lithium indium telluride [P3m1, no. 156] was studied in r2SCAN+rVV10, where its static dielectric constant equals 22.9. When LiInTe2 (tetragonal, I-42d) is measured, the static permittivity is 7.9.
Within r2SCAN+rVV10, disodium cyanamide [C2/m, no. 12] is found to have a static dielectric constant of 5.9.
Within r2SCAN+rVV10, the potassium palladium phosphide K2PdP2 [Cmcm, no. 63] is found to have a static dielectric constant of 10.9.
Within r2SCAN, vanadium dioxyfluoride [Cc, no. 9] is found to have a static dielectric constant of 17.0.
Within PBEsol, the potassium magnesium cadmium arsenide KMg2Cd2As3 [P-4m2, no. 115] is found to have a static dielectric constant of 21.2.
orthorhombic Sr2Si [Pnma] was studied in r2SCAN+rVV10, where its static dielectric constant equals 24.3.
the yttrium cadmium gold selenide YCd2AuSe4 [P-3m1, no. 164] was studied in r2SCAN, where its static dielectric constant equals 10.3.
K2NiF4-type Ba2ZrS4 was studied in r2SCAN, where its static dielectric constant equals 40.6.
Within r2SCAN, DyBO3 [P212121] is found to have a static dielectric constant of 10.1.
Within r2SCAN, Ga2Si4O11 [P1, no. 1] is found to have a static dielectric constant of 5.1.
Y2O2(O2) [C2/m, no. 12] was studied in HSE06, where its static dielectric constant equals 11.2.
cubic KBH4 [F-43m] was studied in r2SCAN, where its static dielectric constant equals 4.6.
the calcium magnesium phosphide Ca5MgP4 [Pmn21, no. 31] was studied in r2SCAN+rVV10, where its static dielectric constant equals 17.1.
double perovskite LiLa2SbO6 was studied in r2SCAN, where its static dielectric constant equals 21.4.
scandium oxychloride [Pmmn, no. 59] was studied in r2SCAN+D4, where its static dielectric constant equals 8.7.
KNa2B3O6 [P21/c, no. 14] was studied in r2SCAN, where its static dielectric constant equals 7.0.
the potassium lanthanum oxide KLaO2 [P4/nmm, no. 129] was studied in r2SCAN+rVV10, where its static dielectric constant equals 7.8.
gallium nitride was studied in r2SCAN+rVV10, where its static dielectric constant equals 9.8. Experiment gives it a static permittivity of 8.9 (300 K).
CaCd2As2 [P-3m1] was studied in r2SCAN, where its static dielectric constant equals 21.7.
the potassium magnesium antimonide KMgSb [P4/nmm, no. 129] was studied in r2SCAN, where its static dielectric constant equals 11.0.
BiCu2SbSe4 [Pmn21] was studied in r2SCAN, where its static dielectric constant equals 14.3.
Within r2SCAN, strontium metatantalate [Pbam, no. 55] is found to have a static dielectric constant of 38.5. Measurements on SrTa2O6 (phase not stated) find a static permittivity of 110.
K2NbO3(OH) [Cc] was studied in r2SCAN, where its static dielectric constant equals 64.0.
Within r2SCAN, calcium imide [Pnma, no. 62] is found to have a static dielectric constant of 26.0.